First-principles data

## orthorhombic PbHg3S2Se2 in Fmm2
PET-OMat-S (machine-learned potential) results
volume: 31.0 A^3/atom

## rhombohedral Ag4Pt in R-3m
DFT (LDA) results
E_form: -0.02 eV atom⁻¹